1. symmetric Σ9 (221)[1-10] tilt boundary with Mn-for-Ni substitution in NiAl (CsCl prototype), 1.35 at/nm² of solute: PBEsol + Landauer transport (remark: the same calculation in r2SCAN missed its lab check on pure metals' clean boundaries; a lower structure may exist; what a magnetic solute adds depends strongly on the functional; may not be converged) spin-up areal resistance 2.02 fΩ m², spin-down specific resistance 2.26 fΩ m²
2. Mn impurity in a Σ7 [-111](321) symmetric tilt boundary of FCC Cu, substitutional at Cu site, 1.05 solute atoms/nm²: PBEsol + Landauer transport (remark: the same calculation in r2SCAN missed its lab check on pure metals' clean boundaries; the functionals differ widely on the added resistance; what a magnetic solute adds depends strongly on the functional; may not be converged) spin-up areal resistance 0.313 fΩ m², spin-down specific resistance 0.398 fΩ m²
3. Mn substituting for Al at the Σ11 (113)[1-10] symmetric tilt grain boundary of L1₂ Al3Sc, 1.81 at/nm² of solute: LDA + Landauer transport (remark: the same calculation in r2SCAN missed its lab check on pure metals' clean boundaries; the functionals differ widely on the added resistance; what a magnetic solute adds depends strongly on the functional; may not be converged) spin-up areal resistance 3.63 fΩ m², spin-down specific resistance 3.57 fΩ m²